According to r2SCAN+rVV10, the (121) surface plane of digallium pentatelluride (I4/m) has a surface energy γ of 0.38 J m⁻².